Compound & Symmetry & Case & Functional & Remark & Result \\
\hline
an isolated pair of neutral Ne and Tc atoms & - & lowest electronic state found, relative to the separate atoms & scalar-relativistic PBE0 & not checked against measurements & interatomic potential at 1.8 Å 2.730 eV; interatomic potential at 2 Å 1.285 eV; interatomic potential at 2.2 Å 0.643 eV; interatomic potential at 2.4 Å 0.338 eV; interatomic potential at 2.6 Å 0.183 eV; interatomic potential at 2.8 Å 0.100 eV \\
Al$_2$CuIr & Cmme, no. 67 & structure optimized with r2SCAN, axes chosen so that b > c > a & r²SCAN + Boltzmann transport with a constant mean free path & this method missed its lab check; a component's sign depends on the scattering that is assumed; the bands' parts of the mean Hall coefficient nearly cancel, so unequal scattering could change even its sign; so anisotropic that a polycrystal's value can lie far from the mean & initial slope dρ_H/dB of the ordinary Hall resistivity for B ∥ a at 295 K (negative if electron-like) 14.8 ×10⁻¹⁰ m³/C; weak-field ordinary Hall coefficient at 295 K with the magnetic field along the b axis 16.6 ×10⁻¹⁰ m³/C; ordinary part of the weak-field Hall coefficient at 295 K for H//c (R$_H$ < 0 if electron-like) -21.5 ×10⁻¹⁰ m³/C; direction-averaged ordinary low-field Hall coefficient R$_H$ at 295 K (negative for electrons) 3.29 ×10⁻¹⁰ m³/C \\
wurtzite-structure AlN containing 16.7 at.% calcium and 16.7 at.% silicon relative to total cations & - & (0001) film, in-plane biaxial strain 0%, a single quasi-random Al$_{32}$Ca$_8$Si$_8$N$_{48}$ configuration & LDA & not checked against measurements & ε$_⊥$^S (static, E ⊥ c) 9.47; ε$_{33}$^S (static) 11.08 \\
initially bare (10$\bar{1}$0) surface of wurtzite ZnO after O→S exchange of 6.0 per nm² & - & surface area of 1.34 nm² per cell & r²SCAN+rVV10 & - & E$_{VBM}$ − E$_{vac}$ of the slab -6.06 eV; CBM of the slab vs. vacuum -4.89 eV \\
bare Mo(110) slab & - & reaction [C4H9S]* + HfCl4 → Cl* + [C4H9S]HfCl3* at a full inhibitor layer of butanethiol (bound by BuSH → C4H9S* + ½ H2; 5.9 per nm²), less one molecule per cell,, 10 Pa gas pressure, 1.54 nm² cell & transition-state theory on r²SCAN+rVV10 & not checked against measurements; from a constrained structure, not a true saddle; the separated products may be too high; the top may be a constrained point on the way into the layer; with estimated vibrations & log10 of the net turnover frequency in s⁻¹ at 150 °C, neglecting competing reactions -16.9; log10 of the net turnover frequency in s⁻¹ at 250 °C, neglecting competing reactions -13.6; log10 of the net turnover frequency in s⁻¹ at 350 °C, neglecting competing reactions -11.4 \\
AlNi & Pm$\bar{3}$m, no. 221 & Ta substituting for Ni at the (110) antiphase boundary, 1/2[1$\bar{1}$1] shift, after a sideways translation away from the ideal geometry & r²SCAN & not checked against measurements & segregation energy at the site closest to the fault plane (negative = bound) -0.738 eV \\
W(C$_2$H$_5$)Cl$_5$···Al(C$_2$H$_5$)$_2$Cl product complex formed by gas-phase ligand exchange between WCl$_6$ and Al(C$_2$H$_5$)$_3$ & - & S = 0 & ωB97X-D3(BJ) & - & length of the W–Cl bond that is cleaved in the reaction 4.56 Å; W-Cl MBO (bond broken on reaction) 0.00; length of the Al–C bond that is cleaved in the reaction 3.47 Å; Al-C MBO (bond broken on reaction) 0.00; r(W–C) for the bond made in the reaction 2.14 Å; Mayer bond order for the tungsten–carbon bond established in the course of the reaction 1.00 \\
amorphous HfO$_2$ with 6.7 OH/nm² & - & reaction [C2H3O2]* + Hf(OtBu)4 → OtBu* + [C2H3O2]Hf(OtBu)3* (Hf(OtBu)4 = tetrakis(tert-butoxo)hafnium) at a full inhibitor layer of acetic acid (bound by AcOH + OH* → C2H3O2* + H2O; 6.7 per nm²), 10 Pa gas pressure, 1.19 nm² cell & transition-state theory on optB88-vdW//r²SCAN+rVV10 & not checked against measurements; crowded by its periodic images; from a constrained structure, not a true saddle; one patch of a glass that a learned potential made; other bonds change too; the product can fall back, so it assumes a further step that takes 1 s; with estimated vibrations & log10 of the net turnover frequency in s⁻¹ at 150 °C, neglecting competing reactions -25.9; log10 of the net turnover frequency in s⁻¹ at 250 °C, neglecting competing reactions -25.0; log10 of the net turnover frequency in s⁻¹ at 350 °C, neglecting competing reactions -24.4 \\
AlCV$_2$ & P6$_3$/mmc, no. 194 & neutral vanadium-site vacancy ($\mathrm{v_{V}}$), Δμ_V = 0 relative to the pure element & r²SCAN+rVV10 on rescaled r²SCAN geometries & not checked against measurements & formation energy E$_f$ 3.87 eV \\
oxidative attack of the HO$_2$⁻ ion in water on the Si–Si bond of Si(OH)F-Si at a (100)-type edge of the hydrogen-terminated Si10 cage model of silicon & - & explicit solvation by 3 extra waters, 1 molar etchant, oxidation in more than one elementary step & PBE0-D3(BJ)/SMD//B3LYP-D4 & this method missed its lab check; no saddle was found, so a constrained structure stands in for it & first transition-state free energy referenced to the reactants at infinite separation (silicon–oxygen bond formation, 25 °C) 19.6 kJ mol⁻¹ \\
otherwise H-passivated 4H-SiC(0001) & - & reaction SiCl3CH3(g) → SiCl2CH3* + Cl* (dissociative adsorption) at two neighbouring top atoms (bare Si and bare Si), A = 0.98 nm² per surface cell & transition-state theory on HSE06-D3(BJ)//r²SCAN+rVV10 & r2SCAN+rVV10 missed its lab check on barriers; a spin crossing wasn't calculated; its electronic state is in doubt & log10 of the reaction rate per free site in s⁻¹ from the gas at 1 Torr and 1100 °C 2.5; log10 of the reaction rate per free site in s⁻¹ from the gas at 1 Torr and 1350 °C 2.3; log10 of the reaction rate per free site in s⁻¹ from the gas at 1 Torr and 1600 °C 2.3 \\
BN & F-43m & antiphase boundary on (112), mean of two inequivalent boundaries & r²SCAN & not checked against measurements; the two boundaries charge each other, so it depends on their spacing & fault energy per unit area 7831 mJ/m² \\
bixbyite In$_2$O$_3$ & - & tantalum replacing indium ($\mathrm{Ta_{In}}$), at the 24d position, 6 × O at ⟨d⟩ = 2.19 Å & DD-RSH-CAM + a hydrogenic model with r²SCAN's band mass & spin-orbit coupling matters here, and is left out; less sure for a partly filled d or f shell; the host's gap may be too wide & (2+/1+) level relative to the valence band maximum 3.58 eV; (2+/1+) level's depth below the conduction band minimum 0.10 eV; (1+/0) level relative to the valence band maximum 3.65 eV; donor ionization energy (1+/0) 0.03 eV \\
a-Si$_2$N$_2$O surface with 1.7 NH$_2$ nm⁻², 3.4 OH nm⁻² and 3.4 NH nm⁻² & - & reaction N-H* + Si3H8 → N-SiH2(SiH3)* + SiH4, A = 1.18 nm² per cell & rev-vdW-DF2//r²SCAN+rVV10 & r2SCAN+rVV10 missed its lab check on barriers; its edge-sharing tetrahedra may be unusually reactive; one patch of a glass that a learned potential made; the slab has a lower form & barrier height measured from the adsorbed state 1.60 eV; transition-state energy relative to the separated reactants 1.08 eV \\
(111) surface of copper, initially bare, with 1.5 fluorine atoms added per square nanometer & - & recoil ejection of F from the surface, F recoil perpendicular to and away from the surface, outermost site, 3 F–Cu surface bonds, cell area 0.66 nm², 0 K & r²SCAN & - & mean length of its F-Cu bonds to the surface (before the kick) 2.07 Å; Bader charge on the kicked F atom before the kick -0.73 e; pre-recoil average Bader net charge of the copper atoms bonded to it 0.19 e \\
MoNF$_4$ adsorbate on the mixed molybdenum/nitrogen termination of beta-Mo$_2$N(001) & - & - & rev-vdW-DF2 & this method missed its lab check & ΔE$_{form}$ (ref. Mo(s), HF(g), NH$_3$(g), H$_2$(g)) -5.08 eV \\
Si_Ga with added H near the a-HfO$_2$/a-InGa$_3$Zn$_2$O$_8$ interface & - & d$_{int}$ = 3.0 Å (in a-InGa$_3$Zn$_2$O$_8$, from interface #1) & HSE06 & one site in one model; not checked against measurements & E$_b$(H) at E$_F$ = E$_V$ of a-InGa$_3$Zn$_2$O$_8$ (vs. free H atom, E$_b$ > 0 means bound) 5.76 eV; binding energy with respect to atomic H (positive = exothermic binding) at E$_F$ = E$_V$ + E$_g$/2 of amorphous InGa$_3$Zn$_2$O$_8$ 4.33 eV; hydrogen binding energy (positive when bound, relative to the free atom) for E$_F$ at the bottom of the conduction band of amorphous InGa$_3$Zn$_2$O$_8$ 2.90 eV \\
gas-phase ion-pair formation e⁻ + WCp2H2 → WCp2H⁺ + H⁻ + e⁻ & - & - & r²SCAN-D4//ωB97X-D3(BJ) & not checked against measurements & 0 K thermochemical limit for the reaction 8.32 eV \\
gaseous BCl2(OH2) & - & name: aquadichloroboron & binary-encounter-Bethe (BEB) theory on Hartree-Fock orbitals with an ωB97M-V threshold & not checked against measurements & maximum total ionisation cross section by electron impact 10.6 Å²; incident electron energy at maximum ionization cross section 72 eV \\
magnesium-doped HfO$_2$ in the polar Pca2_1 phase, Mg on 3.12% of cation sites with compensating V_O on 1.56% of O sites & - & uniform cation-plane-crossing switching path through Pbcm (oxygen crosses), (001) film, ε$_{biax}$ = +3%, one quasirandom Hf$_{31}$MgO$_{63}$ cell & r²SCAN+rVV10 & not checked against measurements & energy barrier for polarization reversal 169.3 meV per formula unit; relative energy of the reversed state (initial state = 0, dopants not redistributed) 0.0 meV per formula unit; P$_s$ along c (ΔP/2) 72.8 μC cm⁻² \\
OH-terminated α-cristobalite SiO$_2$(101), 4.9 single SiOH/nm² & - & reaction O-SiMe2(NMe2)* + OH → O-SiMe(NMe2)(CH2)* + H2O (hydrogen abstraction by a radical; following O-H* + SiMe2(NMe2)2 → O-SiMe2(NMe2)* + HNMe2; the grafted Si is bonded to one O of the surface), A = 1.63 nm² per surface cell & ωB97M-V//r²SCAN+rVV10 with a CCSD(T) cluster correction & not checked against measurements; no saddle was found & maximum uphill energy along the full pathway through desorption, from any state to any later one 0.13 eV \\
hydroxylated α-Al2O3(0001), with 15.3 bridging OH per nm² & - & reaction O-H* + MoF6 → O-MoF5* + HF (first ligand exchange), 1.37 nm² cell & transition-state theory on RPBE//r²SCAN+rVV10 & r2SCAN+rVV10 missed its lab check on barriers & log10 of the reaction rate per free site in s⁻¹ from the gas at 1 Torr and 400 °C -5.5 \\
Al(C$_2$H$_5$)$_2$(2,4-pentanedionate) on CoAl(110) with Al/Co termination & - & acac: acetylacetonate & rev-vdW-DF2 & the program warned about an electronic state & ZPE change on adsorption -0.06 eV; adsorbate net charge from Bader charge analysis -1.43 e; ΔΦ upon adsorption (1 adsorbate per 1.6 nm²) -0.51 eV; highest harmonic vibrational frequency of the adsorbate 3024 cm-1 \\
dissociation of adsorbed CHCCHC into 2 adsorbed CHC on Ru(0001) at an O precoverage of 3.9 nm⁻² & - & in-plane cell area 1.02 nm² & RPBE//rev-vdW-DF2 & the layer rearranges into a higher form than its reference, and a lower one may exist & reaction barrier measured from the adsorbed reactant 1.59 eV; E$_a$,rev (from separately adsorbed products) 1.07 eV; change in apparent activation energy relative to the clean surface, both measured from the gas phase 1.13 eV \\
gas-phase reaction Ga(NEtMe) → GaH + MeN=CHMe & - & - & r²SCAN-D4//PBE0-D3(BJ) & not checked against measurements; the saddle lies below the separated products & one-step activation enthalpy at 298 K 120.9 kJ mol⁻¹ \\
B3 AlSb & - & oxygen replacing antimony ($\mathrm{O_{Sb}}$), 1×10²⁰ cm⁻³ defects in the -1 charge state, O displaced from the lattice site on relaxation, without phonon–carrier scattering & PBEsol (partly with r²SCAN force constants) + T-matrix and Boltzmann transport & the same calculation in r2SCAN missed its lab check on dopants that give free carriers; the defect's scattering is probably a little low & lattice thermal conductivity κ$_L$ at room temperature including only the force-constant perturbation of the defect 11.3 W/(m K) \\
surface formed by adsorbing HBr on bare InP(110) at an areal density of 2.0 nm⁻² & - & reaction HBr(g) → HBr(surface, split or whole), surface area of 1.47 nm² per cell & HSE06//r²SCAN+rVV10 & r2SCAN+rVV10 missed its lab check on metals & ΔE$_r$ averaged over coverage from 0 to this value -1.61 eV; average ΔE of reaction over the coverage range from 0.7 per nm² to the present coverage -1.67 eV \\
Mg substituting for Ga near the a-Al$_2$O$_3$/a-InGaZnO$_4$ interface & - & d$_{int}$ = 2.3 Å (in a-InGaZnO$_4$, from interface #1) & TASK & one site in one model; one charge is only metastable; the glass itself may hold the carrier; the same calculation in HSE06 missed its lab check & trap energy E$_T$ − E$_V$ for the 0/-1 transition, with respect to the a-InGaZnO$_4$ valence band -0.04 eV \\
an isolated pair of neutral Mo and Sn atoms & - & lowest electronic state found, head-on collision, by centre-of-mass energy & scalar-relativistic Hartree-Fock & not checked against measurements & classical turning point at 1 eV 2.339 Å; classical turning point at 3 eV 2.120 Å; classical turning point at 10 eV 1.829 Å; classical turning point at 30 eV 1.548 Å; classical turning point at 100 eV 1.229 Å; classical turning point at 300 eV 0.950 Å \\
diamond-cubic Ge & Fd-3m & B on Ge's site next to interstitial H, in its lowest form at each charge & r²SCAN & - & relaxation volume in charge state 0 -9.9 Å3; slope of the defect formation energy versus biaxial strain in the (001) plane (tensile positive) for charge state 0 58 meV/%; dE_f/dε for uniaxial stress ∥ [110] (ε > 0 in tension, q = 0, min. over orientations) 10 meV/%; strain derivative of the defect formation energy for uniaxial stress along [110] (tensile strain positive), charge state 0, maximum over defect orientations 47 meV/% \\
gaseous Ta(tBu)Cl4 & - & name: (tert-butyl)tetrachlorotantalum & ωB97M-V without VV10//ωB97X-D3(BJ) & not checked against measurements & electronic contribution to the mean static polarizability 22.5 Å3 \\
reaction Ir(chd)* → Ir(cyclo[CH2CHCHCHCHCH])* + H* on Ir(211) & - & chd: 1,3-cyclohexadiene & harmonic transition-state theory on r²SCAN+rVV10//rev-vdW-DF2 & the same calculation in rev-vdW-DF2 missed its lab check on barriers; the barrier may be far too high, as the path may not begin at the reactant's lowest pose & log10 of the forward rate constant in s⁻¹ at 200 °C 6.8; log10 of the forward rate constant in s⁻¹ at 300 °C 7.9; log10 of the forward rate constant in s⁻¹ at 400 °C 8.7; common logarithm of the rate constant of the back reaction in s⁻¹ per site, at 300 °C and unit coverages 0.9 \\